DFT results

formula  symmetry  case  theory  density of states within about 0.2 eV of the Fermi energy [states/eV per atom]
Al₃BAs₃Sb  P3m1, no. 156  in the Al₃BP₃Sb lattice  AM05  0.132
W₂MoC₃  Cm, no. 8  -  optPBE-vdW  0.179